Calculated properties

DFT-PBEsol run on TiNbSi4 in F222 finished: volume = 14 Å³/atom